an AB-type thermal ALD process for Rh on Rh(211) (A = Rh(C2H4)2(acac), B = Al(CH3)3) (doses: 10 Pa for 2 s then 100 Pa for 10 s, with 5 s purges, acac: acetylacetonate) was studied in a mean-field microkinetic model on optB88-vdW//rev-vdW-DF2 (worse than guessing on published processes) (remark: this model missed its lab check; every site acts as a step edge in the model; the model has no sink for the precursor's carbon, so any that stays limits growth; saturation is unsure, as dense layers rebuild the surface; no growth of Rh, with solid C favoured; that may be false, as this functional puts deposition too far uphill; not yet steady), where its net Rh deposition per ALD cycle at 400 °C equals 0.00 atoms/nm².
Within a mean-field microkinetic model on RPBE//rev-vdW-DF2 (worse than guessing on published processes), thermal ALD of RhSi on silicon-terminated RhSi(011) (MnP structure type, b < a < c) with [RhCl(CO)2]2 as the precursor followed by SiH2Cl2 as the co-reactant (doses: 10 Pa for 2 s then 100 Pa for 10 s, with 5 s purges) (remark: this model missed its lab check; growth from the precursor alone may be false; the model has no sink for the precursor's carbon, so any that stays limits growth; some by-products' volatility is assumed; saturation is unsure, as dense layers rebuild the surface; self-limited growth; the amount may depend on the film's assumed reach) is found to have a net Rh deposition per ALD cycle at 400 °C of 4.7 atoms/nm² and a net Si deposition per ALD cycle at 400 °C of 4.5 atoms/nm².